Computed values

Crystal & Space group & Theory & Calculated optical absorption onset relative to E_g [eV] & Energy at which direct absorption first reaches 10 per micrometre [eV] & Direct contribution to the absorption coefficient at 589 nm [per μm] & Theoretical maximum power conversion efficiency of a 0.5 μm thick solar cell from direct absorption [%] \\
\hline
C₂H₈Li₂N₈O₈ & No. 15 & r2SCAN+rVV10 shifted to the HSE06 gap & 0.09 & 3.12 & 0.00 & 12.5 \\